Q: What does r2SCAN ΔSCF on r2SCAN+rVV10 geometries give for a surface F atom (bonded to Al; level with the adsorbate-free surface's top heavy atom; one of 5 alike) beside intact adsorbed AlCl3 on partially F-terminated AlN(0001) (three F to every four top Al atoms) (coverage 1.00 × 10¹⁴ cm⁻²) (remark: its lab check passed, but had no case like this; the slab has an unscreened polarization field; partly dissociated, with a bond stretched by over 18%; the slab's own field lowers the top's lines by roughly 0.55 eV against the substrate's; at best metastable, as a reacted form is lower; a bond of the surface opens)?
A: The core-level F 1s binding energy (from the vacuum level of the adsorbate-free surface, calibrated to one measured line) is 690.18 eV.

Q: What does PBEsol ΔSCF on r2SCAN+rVV10 geometries give for an F atom (bonded to B, and to Hf of the surface; F-B 1.57 Å, F-surface Hf 2.08 Å) of intact adsorbed BF3 on clean (001) face of HfO2 in the monoclinic phase (coverage 0.95 × 10¹⁴ cm⁻²) (remark: its lab check passed, but had no case like this; the surface is metastable, as it has a lower form; partly dissociated, with a bond stretched by over 18%; at best metastable, as a reacted form is lower; a bond of the surface opens)?
A: The core-level F 1s binding energy (from the vacuum level of the adsorbate-free surface, calibrated to one measured line) is 692.46 eV.